In$_{2}$S$_{3}$Se$_{3}$Zr$_{2}$ in Pm | PBEsol | formation energy -0.90 eV/atom